{"compound": "GaP (space group F-43m) doped with 3.9×10²⁰ cm⁻³ O occupying 1.56% of the P sublattice", "system": "periodically repeated neutral impurity with -43m point symmetry, at the pure host's r2SCAN lattice constants", "method": "r²SCAN", "remark": "not checked against measurements", "mean bond distance between the oxygen atom and its first neighbours [Å]": 2.150, "deviation of the oxygen position from the ideal site [Å]": 0.00, "mean nearest-neighbour distance at the substitution site in the pristine host [Å]": 2.361}